At the PBEsol level, tetragonal Al2 Bi1 La1 O6 [P42/mcm, no. 132] (at 16 GPa) shows an electron effective mass of 0.45 m₀.
At the PBE+D3(BJ) level, trigonal Al1 Ga2 In1 Se4 [P3m1, no. 156] (+2% biaxial strain in the (0001) plane, other dimensions held) (remark: doubtful) shows an electron effective mass of 0.10 m₀.
At the PBEsol level, tetragonal Zn2SiO4 (zinc orthosilicate) [I-42d, no. 122] (+3.6% uniaxial strain along [001], other dimensions held) shows an electron effective mass of 0.32 m₀.
According to LDA+U, AuAlTi2O6 [Pmm2] (at 15 GPa) (remark: doubtful) has an electron effective mass of 1.78 m₀.
At the RPBE level, orthorhombic Ge1 O8 Pb1 Si1 Sn1 [Imm2, no. 44] shows an electron effective mass of 0.17 m₀.
According to r2SCAN, orthorhombic ZrTiO4 (zirconium titanate) [Cmmm, no. 65] (remark: doubtful) has an electron effective mass of 0.95 m₀.
At the PBEsol level, hexagonal Ga1 O3 Sc1 [P63/mmc, no. 194] shows an electron effective mass of 0.37 m₀.
According to LAK, tetragonal Ge5 N8 Si1 [I-4, no. 82] (-1% biaxial strain in the (001) plane) has an electron effective mass of 0.28 m₀.
According to WC, rhombohedral Ga1 In1 O3 [R3c, no. 161] (+1.5% biaxial strain in the (0001) plane) has an electron effective mass of 0.15 m₀.
At the PBEsol level, trigonal Al1 N2 Y1 [P3m1, no. 156] shows an electron effective mass of 0.31 m₀.
At the PBEsol level, tetragonal Br2 Cl4 Cs2 Ge1 Sn1 [I4/mmm, no. 139] (remark: doubtful: the gap is so narrow that the bands may be inverted) shows an electron effective mass of 0.06 m₀.
According to rSCAN, 4H-elemental silicon [P63/mmc, no. 194] has an electron effective mass of 0.30 m₀. When Si (phase not stated) is measured, the electron mass is 0.19 m_e (lowest value of the anisotropic mass).
According to r²SCAN+D4, rhombohedral Al1 Ga2 In1 O6 [R3, no. 146] has an electron effective mass of 0.27 m₀.
At the PBE+SOC level, a 2D sheet of Ge3 Se4 Sn1 (+1.6% biaxial strain in its plane) shows an electron effective mass of 0.22 m₀.
At the PBEsol level, Cs4InNbBr12 [R-3m] (+1.6% uniaxial strain along [11-20]) (remark: doubtful) shows an electron effective mass of 2.59 m₀.
According to PBEsol, ScSbO4 [I-4] has an electron effective mass of 1.55 m₀.